With GGA-PBEsol, we obtain for Mo transport along the coincidence interface of Rh(111) with SiO2(0001) (α-quartz, O-terminated) (matched at 13:4 surface cells, rotated by 13.9°, SiO2 strained by -1.5% and -1.5%) (remark: the same calculation in r2SCAN missed its lab check; an idealized interface; metastable, as the host can rebuild around the defect; not relaxed in its magnetic state) an energy of the Mo interstitial/interstitialcy relative to the lowest-energy Mo configuration there of 1.27 eV.